substitutional Se on the site of a threefold N with three Ga neighbours, near an interface of Si3N4 on polar GaN, N-face GaN(000-1)/Si3N4, interface no. 2, 1.0 Å on the GaN side by HISS (remark: one site in one model; the same calculation in HSE06 missed its lab check) => transition level above valence band of GaN (+2/+1) 1.04 eV, transition level above valence band of GaN (+1/0) 1.35 eV
an N vacancy with added H near the interface of SiO2 on the polar faces of GaN, 5.9 Å into the GaN from interface 2, the N face, (000-1), of GaN against SiO2 by DFT-r2SCAN (remark: one site in one model; a metastable level in HSE06; the passivant doesn't stay bonded at the defect; the same calculation in HSE06 missed its lab check) => transition level above valence band of GaN (+2/+1) 1.87 eV